{"compound": "C12H12CrO6", "space_group": "R3", "method": "r2SCAN + spin-orbit coupling", "valence-band spin-splitting energy [meV]": 27, "conduction-band spin splitting Δ_c [meV]": 1}
{"compound": "LiHgSBr", "space_group": "Pmma", "method": "r2SCAN + spin-orbit coupling", "valence-band spin-splitting energy [meV]": 0.00, "valence-band linear Rashba/Dresselhaus spin-splitting coefficient [eV Å]": 0.00, "conduction-band spin splitting Δ_c [meV]": 0.00, "k-linear conduction-band spin-splitting coefficient [eV Å]": 0.00}
{"compound": "TlOCl", "space_group": "Pmmn, no. 59", "method": "r2SCAN + spin-orbit coupling", "valence-band spin-splitting energy [meV]": 0.00, "valence-band linear Rashba/Dresselhaus spin-splitting coefficient [eV Å]": 0.00, "conduction-band spin splitting Δ_c [meV]": 0.00, "k-linear conduction-band spin-splitting coefficient [eV Å]": 0.00}
{"compound": "CsAsF4", "space_group": "P21", "method": "r2SCAN + spin-orbit coupling", "valence-band spin-splitting energy [meV]": 7, "conduction-band spin splitting Δ_c [meV]": 10}
{"compound": "C₁₂H₁₃NO₂", "space_group": "P2₁, no. 4", "method": "r2SCAN + spin-orbit coupling", "valence-band spin-splitting energy [meV]": 0.00, "conduction-band spin splitting Δ_c [meV]": 0.00}
{"compound": "ThSnTe₃", "space_group": "P2₁/m, no. 11", "method": "r2SCAN + spin-orbit coupling", "valence-band spin-splitting energy [meV]": 0.00, "valence-band linear Rashba/Dresselhaus spin-splitting coefficient [eV Å]": 0.00, "conduction-band spin splitting Δ_c [meV]": 0.00, "k-linear conduction-band spin-splitting coefficient [eV Å]": 0.00}
{"compound": "TlCdClF₂", "space_group": "P4mm, no. 99", "method": "r2SCAN + spin-orbit coupling", "valence-band spin-splitting energy [meV]": 0.00, "conduction-band spin splitting Δ_c [meV]": 0.00, "k-linear conduction-band spin-splitting coefficient [eV Å]": 0.06}
{"compound": "CsLiZrCl₆", "space_group": "P3̄1c, no. 163", "method": "r2SCAN + spin-orbit coupling", "valence-band spin-splitting energy [meV]": 0.00, "valence-band linear Rashba/Dresselhaus spin-splitting coefficient [eV Å]": 0.00, "conduction-band spin splitting Δ_c [meV]": 0.00, "k-linear conduction-band spin-splitting coefficient [eV Å]": 0.00}